Cr2S (space group Fm-3m) by r2SCAN -> net magnetic moment μ 0.00 Bohr magnetons per atom